Computed values

amorphous Sn42Ga29In15Zn14 oxide was studied in r2SCAN with HSE06's shift (remark: a learned potential made the glass), where its refractive index at 633 nm equals 2.031.